compound  system  theory  remark  energy relative to the polar orthorhombic Pca2_1 phase [meV per formula unit]
tetragonal (P42/nmc) HfO2  stress-free  r2SCAN+rVV10  this method missed its lab check  81.3
t-phase (P42/nmc) ZrO2 with Gd and Ge dopants on 6.25% and 3.12% of the cation sites and compensating vacancies on 1.56% of the O sublattice  σ = 0, single SQS configuration, Zr29Gd2GeO63  r²SCAN  the same calculation in r2SCAN+rVV10 missed its lab check  -24.0
non-polar orthorhombic (Pbcn) HfO2 with uncompensated vacancies on 3.12% of the O sites  unstrained Hf32O62 supercell  PBEsol  not checked against measurements  90.4
monoclinic (P21/c) HfO2 with N on 9.38% of the anion sites and compensating vacancies on 4.69% of the O sites  stress-free, Hf32O55N6 cell  r2SCAN+rVV10  not checked against measurements  -40.6
monoclinic (P21/c) Hf0.5Zr0.5O2 with La on 6.25% of the cation sites, Y on 6.25% of the cation sites and compensating vacancies on 3.12% of the O sites  stress-free, one quasi-random Hf14Zr14La2Y2O62 cell  r2SCAN+rVV10  not checked against measurements  -7.8
antipolar orthorhombic (Pbca) Hf0.5Zr0.5O2 doped with 6.25 cat.% Si  σ = 0, single SQS configuration, Hf15Zr15Si2O64  LDA  not checked against measurements  7.0
monoclinic (P21/c) HfO2 with Y on 6.25% of the cation sites, Si on 3.12% of the cation sites and compensating vacancies on 1.56% of the O sites  stress-free, one quasi-random Hf29Y2SiO63 cell  r²SCAN  not checked against measurements  -49.3
t-phase Hf0.5Zr0.5O2 (space group P42/nmc) with 6.25 cation% La and 6.25 cation% Ta  σ = 0, single SQS configuration, Hf14Zr14La2Ta2O64  r²SCAN  the same calculation in r2SCAN+rVV10 missed its lab check  27.3